Simulation summary

amorphous multicomponent oxide with In, Ga and Zn cations in a mole ratio of 1:3:6, In atom (bonded to 5 O; 2.68 Å from the defect) at interstitial H (charge +1; as a hydroxyl; nearest metals Zn at 2.5 Å, Zn at 2.5 Å, In at 2.7 Å, Ga at 2.9 Å and Zn at 3.0 Å) / r2SCAN (remark: such values missed their lab check, which had only other elements; a learned potential made the glass; the structure isn't a minimum in HSE06) / nuclear quadrupole interaction constant C_Q(¹¹⁵In): 165 MHz / η (EFG): 0.03
Ir (iridium), migration of the Ru_Ir–V_Ir pair, path: the lowest for long-range travel / PBEsol (remark: a rival form or path lies close; this method missed its lab check) / Em(ΔV/V0 = -1.5%, hydrostatic strain): 3.074 eV / Em(ΔV/V0 = +1.5%, hydrostatic strain): 2.832 eV / minimum hopping barrier among orientations at ε_biaxial = -2% in the (111) plane: 3.088 eV / minimum hopping barrier among orientations at ε_biaxial = +2% in the (111) plane: 2.642 eV / migration energy at -1% strain under uniaxial stress along [100], most favorable orientation: 2.909 eV / migration energy at +1% strain under uniaxial stress along [100], most favorable orientation: 2.780 eV
an isolated pair of neutral O and Cr atoms, lowest electronic state found, classical scattering by the repulsive part of the potential, Cr striking O at rest, by laboratory energy / scalar-relativistic r²SCAN (remark: not checked against measurements) / Sn(E = 425 eV): 299 eV Å² / Sn(E = 1275 eV): 537 eV Å² / Sn(E = 4250 eV): 886 eV Å² / Sn(E = 12750 eV): 1110 eV Å²
OH-terminated amorphous SiO₂ (4.1 OH nm⁻²), reaction O-[C2H6ClSi]* + HfCl4 → O-HfCl3* + [C2H6ClSi]Cl at a full inhibitor layer of dichlorodimethylsilane (bound by SiMe2Cl2 + H* → SiC2H6Cl* + HCl; 2.8 per nm²), less one molecule per cell,, 1.45 nm² cell, gas at 10 Pa / transition-state theory on HSE06-D3(BJ)//r²SCAN+rVV10 (remark: not checked against measurements; one patch of a glass that a learned potential made; the slab has a lower form; with estimated vibrations) / log10[k(250 °C)/s⁻¹] for the adsorbed precursor state reacting: -9.2
reaction chain-C6* → 2 CCC* on Si-terminated tetragonal WSi2(112), chain-C6: a chain of bare carbon atoms / harmonic transition-state theory on rev-vdW-DF2 (remark: this method missed its lab check on barriers; the surface itself rearranges) / log10 of the reverse reaction rate per site in s⁻¹ at unit coverages and 300 °C: -3.7
an isolated pair of neutral V and Au atoms, lowest electronic state found, head-on collision, by centre-of-mass energy / scalar-relativistic Hartree-Fock (remark: not checked against measurements) / distance of closest approach at 1000 eV: 0.645 Å / distance of closest approach at 3000 eV: 0.4617 Å
Si (silicon), hydrogen interstitial complexed with a substitutional aluminum impurity, charge 0, Cs symmetry, atom: the defect's Al, with 1 H and 3 Si as neighbours / r2SCAN / largest principal self-force constant with all other atoms frozen: 13.9 eV/Å² / middle eigenvalue of the on-site force-constant matrix with all other atoms held fixed: 13.7 eV/Å² / on-site force constant along the softest direction (all other atoms fixed): 7.48 eV/Å²
fluorinated β-Ga2O3(010), with 11.6 F per nm², ligand transfer F* + Zn(C2H5)2 → C2H5* + ZnF(C2H5), which hands C2H5 to a top Ga atom (originally bonded to 3 F and 2 O), 1.37 nm² cell / r²SCAN+rVV10 (remark: the product has a lower form; the surface is metastable, as it has a lower form) / ΔZPE of reaction (separated reactants → separated products): 0.03 eV
reaction Ni(CH3C(CH2)CH3)(tmeda)Cl* → Ni(tmeda)Cl* + CH3C(CH2)CH3* on Al/Ni-terminated NiAl(110), tmeda: tetramethylethylenediamine / optB88-vdW//rev-vdW-DF2 (remark: this method puts whole depositions too far uphill) / reaction energy E_rxn, non-interacting separate adsorbates: -1.04 eV
C (carbon) (Fd-3m), substitutional cerium impurity, neutral / PBEsol (partly with r²SCAN force constants) + T-matrix (remark: not checked against measurements; from a small supercell, whose images affect the defect strongly) / phonon frequency at the scattering resonance: 3.6 THz
Ti(HN(CH3)2)(N(CH3)2)CpN adsorbed on N/Ti-terminated TiN(100) / rev-vdW-DF2 (remark: some starts fell apart, so it may be short-lived) / shortest adsorbate-surface Ti-Ti bond length: 3.34 Å / minimum bond length from adsorbed-species nitrogen to surface titanium: 1.90 Å / r_max(Ti–N), adsorbate-internal bonds: 2.18 Å / r_max(C–N), adsorbate-internal bonds: 1.48 Å / r_max(Ti–C), adsorbate-internal bonds: 2.55 Å / maximum C-C bond length within the adsorbate: 1.43 Å
slab model of the orthorhombic Pca21 Hf₀.₅Zr₀.₅O₂ (100) surface (free-standing, 6 cation layers), polar axis c, Hf and Zr in alternate planes, 1×2 cell, bare, doped with 2 Y for Hf and 1 O vacancy per 51 Å² cell, dopants in the middle layers / r²SCAN+rVV10 (remark: not checked against measurements; the doped film is only metastable) / solution energy with chemical potentials set by bixbyite-type Y₂O₃ and m-HfO₂: 0.623 eV per Y